Simulation summary

enargite-type copper selenophosphate, rhodium substitutional on copper (Rh_Cu) (site 1 of 2), substituted fraction x = 1/12 by r2SCAN -> lattice constant a 7.784 Å, lattice constant b 6.567 Å, lattice constant c 6.425 Å, mean distance from the doped site to its 4 nearest neighbours 2.402 Å, change in volume per atom 0.636 %
Cd4STe5Zn2 (Cm, #8), phosphorus substitutional on tellurium (P_Te) (site 1 of 5), substituted fraction x = 1/15 by r2SCAN -> lattice constant a 19.38 Å, lattice constant b 4.395 Å, lattice constant c 8.852 Å, mean distance from the doped site to its 4 nearest neighbours 2.453 Å, change in volume per atom -1.893 %
La6Ru2Zn (C2/m, #12), (010) surface plane, 10.5 Å thick film by PBEsol -> surface energy 0.9 J/m2
CuPtW (P4/nmm, #129) by PBEsol -> density of states within about 0.4 eV of the Fermi level 0.401 states/eV per atom
Cl6KLiMn (P312, #149) by EV93 (remark: doubtful) -> mean electron effective mass 6.75 m_e
HfO8TiZr2 (C2/m, #12), hydrogen substitutional on oxygen (H_O) (next to 1 Hf and 2 Zr), substituted fraction x = 1/24 by r2SCAN -> net spin moment of the cell 1 μB, largest spin moment on one atom 0.697 μB
CsSrBr3 (R3c) by HSEsol -> theoretical band gap 5.6 eV
ScIn2CrO6 (R3) by r2SCAN -> shear modulus (Hill average) 84.35 GPa, Young's modulus (Hill average) 220.3 GPa, elastic constant C11 326.1 GPa, elastic constant C12 160.4 GPa, elastic constant C13 127.3 GPa, elastic constant C33 247.8 GPa
α-gallium sesquioxide, cadmium substitutional on gallium (Cd_Ga), substituted fraction x = 1/28 by DD-PBE0 -> theoretical widest gap near the Fermi level 3.755 eV, theoretical gap between filled and empty levels 0.000 eV, net spin moment of the cell 1 μB, largest spin moment on one atom 0.128 μB; vs lab value: undoped Ga2O3 (α, corundum, R-3c): band gap = 5.1 eV
NiYZn3 (P21/m, #11) by r2SCAN -> volume 17 Å³/atom
AlCaNi (Pbcm, #57) by LDA (remark: doubtful: it includes the strain energy of another functional's geometry) -> formation energy -0.4 eV/atom
Ag4Pd5 (I4/mmm, #139), (100) surface plane, 8.4 Å thick film by r2SCAN -> surface energy 1.6 J/m2
Ag5Pt7 (C2/m, #12), (001) surface plane, 13.7 Å thick film by PBEsol -> work function 5.5 eV
CrCo2 (Cmcm), (001) surface, 9.8 Å film by r2SCAN (remark: doubtful) -> density of states within about 0.2 eV of the Fermi level 0.979 states/eV per atom, spin polarisation near the Fermi level -28.40 %, largest spin moment on one atom 2.986 μB
LaRhSb2 (P4/nmm, #129), (100) surface plane, 13.1 Å thick film by r2SCAN+D3(BJ) -> density of states within about 0.2 eV of the Fermi level 0.624 states/eV per atom
AsFrSe3 (P21, #4) by DD-RSH-CAM -> theoretical widest gap near the Fermi level 2.674 eV, theoretical gap between filled and empty levels 2.674 eV